At the r2SCAN meta-GGA level, H interstitial defect in amorphous InGaZnO4, cooling rate = 270 K/ps (mean over O[2In+1Ga] environments) (remark: a learned potential made the glass; not checked against measurements) shows an energy offset from the mean O site, q = +1 of 0.00 eV.